* YMn2Si2 (space group I4/mmm): PBEsol+DMFT largest long-lived d-shell local moment in the paramagnetic state 1.827 μ_B, largest instantaneous d-electron local moment 2.540 μ_B
* Au4Al (space group I4/m), (001)-oriented surface, 9.5 Å film: r2SCAN+SOC electronic DOS in a window of about ±0.2 eV centered on the Fermi energy 0.340 states/eV per atom
* Hf5Mo5Ge6 (space group P321), neutral Mo vacancy (V_Mo) (13-fold site), 32-atom cell, from the pure elements: HSE06 (remark: doubtful: it includes the strain energy of another functional's geometry) ΔEf 1.25 eV
* Ni5AuAgIn5 (space group Cm), Pt substituting for Ni (Pt_Ni) (site 1 of 3), 1 in 15: HSE06 electronic DOS in a window of about ±0.4 eV centered on the Fermi energy 0.328 states/eV per atom
* Y3RuIn3Ge2 (space group P-62m), (10-10)-oriented surface, 18.8 Å film: PET-OMAD-S (machine-learned potential) surface formation energy 1.10 J m-2
* YSc2Te4 (space group C2/m), (001)-oriented surface, 19.2 Å film: HSE06 electron work function 4.60 eV
* VAu3 (space group P4/nmm), (100) surface, 9.3 Å film: HSE06 electron work function 4.65 eV
* La3FeC3 (space group Cmcm): r²SCAN (remark: doubtful; without LO-TO splitting) highest-frequency Γ mode without LO–TO splitting 645 cm^-1
* CeTiGe (space group P4/nmm), (100)-oriented surface, 10.0 Å film: LDA electron work function 3.56 eV
* Ir4Rh6Ni3Pt (space group P1): r²SCAN volume per atom 13.4 Å³/atom
* Rh2B (space group Pnma), (010)-oriented surface, 7.5 Å film: HISS+SOC electron work function 4.70 eV
* Co4ZnGa3 (space group P4/mmm): r²SCAN formation enthalpy -0.13 eV/atom
* Ti2Te2P (space group R-3m), ultrathin sheet, 3 layers: r2SCAN+rVV10 electron work function 5.07 eV
* Sc4NS (space group C2/m), Cl substituting for N (Cl_N), 1 in 6: LDA electronic DOS in a window of about ±0.4 eV centered on the Fermi energy 0.741 states/eV per atom
* Ni4Cu4Zn (space group I4/mmm), (001)-oriented surface, 5.3 Å film: PET-OMat-S (machine-learned potential) surface formation energy 1.92 J m-2
* Cd2SnO4 (cadmium stannate) (space group Pbam), Be substituting for Sn (Be_Sn), 1 in 4: HSE06 calculated HOMO-LUMO energy gap ΔEHL 0.968 eV, net spin magnetisation per cell 0.000 μ_B, maximum atom-resolved spin moment 0.594 μ_B
* ordered In0.25Ga0.25Al0.5P (space group I-42m), (100)-oriented surface, 11.1 Å film: HSE12 ionization potential (IP) 5.94 eV
* Sr4Ni4Sb3AsN2 (space group P1): PBEsol electronic DOS in a window of about ±0.4 eV centered on the Fermi energy 0.575 states/eV per atom, mixing enthalpy with respect to C2/m Sr2Ni2As2N and C2/m Sr2Ni2Sb2N 9.867 meV per atom
* Sr6Zn5Al (space group Cmmm), (010) surface, 16.2 Å film: PBEsol surface formation energy 0.58 J m-2
* Mn2Co4AlGe (space group R-3m), Cd substituting for Mn, 1 in 8: WC electronic DOS in a window of about ±0.4 eV centered on the Fermi energy 0.652 states/eV per atom, spin polarization ratio near the Fermi energy 39.41 %, net spin magnetisation per cell 31.92 μ_B, maximum atom-resolved spin moment 2.960 μ_B
* CaLa2Cu2O6 (space group I4/mmm), (101) surface, 7.4 Å film: r²SCAN average nearest-neighbor distance 2.104 Å, slab thickness between the outermost nuclei 6.917 Å, separation of the closest pair of atoms 1.881 Å
* Hg2Zn3S2Te3 (space group Imm2), (100) surface, 8.4 Å film: r²SCAN average nearest-neighbor distance 2.490 Å, slab thickness between the outermost nuclei 7.619 Å, separation of the closest pair of atoms 2.268 Å
* Mg5Hf3 (space group P4/mmm): MS0 electronic DOS in a window of about ±0.2 eV centered on the Fermi energy 0.657 states/eV per atom
* Ba4N4ClF (space group C2): r²SCAN formation enthalpy -1.58 eV/atom